First-principles data

clean (110) surface of tungsten, surface W atom (bonded to 10 W, and to C of the adsorbate; level with the adsorbate-free surface's top heavy atom) beside reacted COS (split into CO (on W) and S (on W)), coverage 0.88 per nm² by r2SCAN+rVV10 (remark: other products may be lower) => shortest bond length W-W 2.72 Å, longest bond length W-W 3.20 Å, bond length W-C (to the adsorbate) 1.96 Å